Computed values

| crystal | symmetry | theory | average volume per atom [A^3/atom] |
|---|---|---|---|
| BiPdTe | Pmn21 | r2SCAN+rVV10 | 25.9 |